Computed values

crystal	case	theory	remark	absolute IR intensity A per cell (E-field perpendicular to the surface) [km/mol]
(101) surface of α-cristobalite SiO₂ with 4.9 Q³ silanols/nm²	band of the rock of CH3 bonded to Si (the 3rd highest in wavenumber of 3 such; one mode per cell) at the reacting site before the step O-SiMe3* + Al2Me6 → O-Al2Me5* + SiMe4 (earlier: SiMe3(NMe2) binds at O-H and loses NMe2 as HNMe2), simulation cell of 1.6 nm²	DFT (PBEsol)	not checked against measurements	1.6